r2SCAN run on Al6 Sr2 Zn1 [C2/m], at the lattice parameters of Ca2ZnAl6 finished: N(E) within ~0.2 eV of EF = 0.327 states/eV per atom
PBEsol run on Al1 Ru2 Sc2 [Immm] finished: N(E) within ~0.2 eV of EF = 0.690 states/eV per atom, arithmetic mean of the Voigt and Reuss shear moduli = 36.76 GPa, polycrystalline Young's modulus (Hill) = 101.0 GPa, Hill-averaged Poisson ratio = 0.374, polycrystalline P-wave velocity = 5.452 km/s, transverse acoustic velocity vT in polycrystalline form = 2.443 km/s
PBEsol run on Ba1 Cu2 Mg2 [I4/mmm], +0.75% axial strain in the [001] direction finished: N(E) within ~0.2 eV of EF = 0.572 states/eV per atom, strain energy = 0.090 meV atom⁻¹, uniaxial stress (+ tensile, − compressive) = 0.273 GPa
PBEsol run on Ag1 Cu4 Nb1 [F-43m], at the lattice parameters of NbRuCu4 finished: N(E) within ~0.2 eV of EF = 0.431 states/eV per atom
PBEsol run on NbRuAl [Cmcm] finished: N(E) within ~0.2 eV of EF = 0.478 states/eV per atom, arithmetic mean of the Voigt and Reuss shear moduli = 82.01 GPa, polycrystalline Young's modulus (Hill) = 217.0 GPa, intraband plasma frequency ωp (isotropic average) = 3.934 eV, product of resistivity and electron mean free path, averaged over directions = 14.80 10⁻¹⁶ Ω m², Hill-averaged Poisson ratio = 0.323
HISS+SOC run on Pt3Cu [Cmmm] finished: N(E) within ~0.2 eV of EF = 0.537 states/eV per atom, mean magnitude of the group velocity on the Fermi surface = 6.209 10⁵ m/s
rVV10 run on Hf1 S2 Te2 Zr1 [Cm] finished: N(E) within ~0.2 eV of EF = 0.127 states/eV per atom, arithmetic mean of the Voigt and Reuss shear moduli = 18.59 GPa, polycrystalline Young's modulus (Hill) = 46.55 GPa, Hill-averaged Poisson ratio = 0.252
WC run on NbRu2Cu [Fm-3m] finished: N(E) within ~0.2 eV of EF = 1.133 states/eV per atom, mean magnitude of the group velocity on the Fermi surface = 3.326 10⁵ m/s
PBEsol run on Ag1 Mg1 Sn1 [I4mm], at the lattice parameters of AgInSn finished: N(E) within ~0.2 eV of EF = 0.395 states/eV per atom, intraband plasma frequency ωp (isotropic average) = 7.813 eV, basal-plane Drude plasma energy ħω_p = 8.114 eV, c-axis Drude plasma frequency = 7.171 eV, product of resistivity and electron mean free path, averaged over directions = 9.644 10⁻¹⁶ Ω m², basal-plane ρλ = 9.268 10⁻¹⁶ Ω m²
HSE06 run on Au2 Rh1 Sc1 [P4/mmm], +3% [110] uniaxial strain, lateral dimensions fixed finished: N(E) within ~0.2 eV of EF = 0.112 states/eV per atom, strain energy = 8.700 meV atom⁻¹, uniaxial stress (+ tensile, − compressive) = 5.229 GPa
SCAN run on Ni2GaSi [P63/mmc], on the lattice of Ni2GaAl finished: N(E) within ~0.2 eV of EF = 0.292 states/eV per atom
r2SCAN+D3(BJ)+SOC run on ZrPt2S2Se4 [P3m1] finished: N(E) within ~0.2 eV of EF = 0.105 states/eV per atom
LDA run on AlSb [P63/mmc], +1% biaxial strain in the (0001) plane finished: N(E) within ~0.2 eV of EF = 0.377 states/eV per atom, mean magnitude of the group velocity on the Fermi surface = 8.010 10⁵ m/s, avg. in-plane stress (+ = tension) = 0.573 GPa
PBEsol run on Au4 Mn1 [I4/m], at the lattice parameters of TiAu4 finished: N(E) within ~0.2 eV of EF = 0.313 states/eV per atom, degree of spin polarisation around EF = -4.13 %, maximum local spin moment = 4.010 Bohr magnetons; vs experimental value: unstrained Au4 Mn1 (I4/m): ordered moment = 4.15 μB (for Mn, ordered alloy)
r2SCAN run on Ge1 Ni4 Y1 [Cmmm] finished: N(E) within ~0.2 eV of EF = 0.638 states/eV per atom
LDA run on Mn1 Pb1 Se1 Te1 [Pmn21] (remark: not the ground state) finished: N(E) within ~0.2 eV of EF = 0.439 states/eV per atom, degree of spin polarisation around EF = -37.15 %, maximum local spin moment = 3.953 Bohr magnetons
LDA run on Te2 Zr1 [R-3m] finished: N(E) within ~0.2 eV of EF = 0.329 states/eV per atom, mean magnitude of the group velocity on the Fermi surface = 5.559 10⁵ m/s
TPSS run on TiTaMoIr [F-43m] finished: N(E) within ~0.2 eV of EF = 0.297 states/eV per atom, mean magnitude of the group velocity on the Fermi surface = 4.786 10⁵ m/s
PBEsol run on Al2 Mo1 Pt1 [P4/mmm] finished: N(E) within ~0.2 eV of EF = 0.660 states/eV per atom, mean magnitude of the group velocity on the Fermi surface = 3.607 10⁵ m/s, arithmetic mean of the Voigt and Reuss shear moduli = 66.35 GPa, polycrystalline Young's modulus (Hill) = 178.7 GPa, second-order elastic constant C11 = 280.9 GPa, second-order elastic constant C12 = 134.8 GPa
PBEsol run on Cu5 In1 Sn2 [Amm2] (remark: doubtful) finished: N(E) within ~0.2 eV of EF = 0.236 states/eV per atom
PBEsol run on ZrTiZn [P4/mmm] finished: N(E) within ~0.2 eV of EF = 1.099 states/eV per atom, arithmetic mean of the Voigt and Reuss shear moduli = 25.01 GPa, polycrystalline Young's modulus (Hill) = 69.64 GPa, second-order elastic constant C11 = 143.1 GPa, second-order elastic constant C12 = 75.39 GPa, second-order elastic constant C13 = 112.8 GPa
r2SCAN run on Ga2 Pt2 Zn1 [P-3m1] finished: N(E) within ~0.2 eV of EF = 0.270 states/eV per atom, intraband plasma frequency ωp (isotropic average) = 6.625 eV, basal-plane Drude plasma energy ħω_p = 7.001 eV, c-axis Drude plasma frequency = 5.799 eV, product of resistivity and electron mean free path, averaged over directions = 11.40 10⁻¹⁶ Ω m², basal-plane ρλ = 10.30 10⁻¹⁶ Ω m²
r2SCAN run on Al1 Au1 La1 Zn2 [Imm2] finished: N(E) within ~0.2 eV of EF = 0.543 states/eV per atom, intraband plasma frequency ωp (isotropic average) = 4.780 eV, product of resistivity and electron mean free path, averaged over directions = 13.73 10⁻¹⁶ Ω m²
HSEsol run on Ag1 Cu1 Sr1 Zn1 [R3m] finished: N(E) within ~0.2 eV of EF = 0.384 states/eV per atom, mean magnitude of the group velocity on the Fermi surface = 8.531 10⁵ m/s
PBEsol+SOC run on Hf3 P4 V1 [P3m1] finished: N(E) within ~0.2 eV of EF = 0.568 states/eV per atom, maximum local spin moment = 0.542 Bohr magnetons, largest single-atom μ_orb (magnitude) = 0.028 Bohr magnetons
LDA run on hexagonal ZrO, +0.8% axial strain in the [1-100] direction finished: N(E) within ~0.2 eV of EF = 0.062 states/eV per atom
SCAN run on C1 Ge2 Si2 [R3m], under biaxial strain of +2.4% in the (0001) plane finished: N(E) within ~0.2 eV of EF = 0.096 states/eV per atom
SCAN run on SnGe [P-6m2] finished: N(E) within ~0.2 eV of EF = 0.035 states/eV per atom
AM05+SOC run on MoW3 [P4/mmm] finished: N(E) within ~0.2 eV of EF = 0.458 states/eV per atom, mean magnitude of the group velocity on the Fermi surface = 5.429 10⁵ m/s
PBEsol run on NiAs-type PtSn, under biaxial strain of +0.75% in the (0001) plane finished: N(E) within ~0.2 eV of EF = 0.369 states/eV per atom, mean magnitude of the group velocity on the Fermi surface = 9.792 10⁵ m/s, strain energy = 1.999 meV atom⁻¹, avg. in-plane stress (+ = tension) = 1.952 GPa
PBEsol run on Cu1 Sn1 Zr1 [P63mc] finished: N(E) within ~0.2 eV of EF = 0.405 states/eV per atom, arithmetic mean of the Voigt and Reuss shear moduli = 69.10 GPa, polycrystalline Young's modulus (Hill) = 173.7 GPa, second-order elastic constant C11 = 220.6 GPa, second-order elastic constant C12 = 86.76 GPa, second-order elastic constant C13 = 76.33 GPa
r2SCAN-L run on Nb3 Ta4 [P6/mmm], under biaxial strain of -1.2% in the (0001) plane finished: N(E) within ~0.2 eV of EF = 0.898 states/eV per atom, avg. in-plane stress (+ = tension) = -3.703 GPa